Calculated properties

compound & symmetry & experiment & functional & formation energy [eV per atom] \\
\hline
α-GeSe & Pnma & formation enthalpy = -50.3 kJ/mol (298.15 K, fluorine combustion calorimetry) & r²SCAN+D4 & -0.22 \\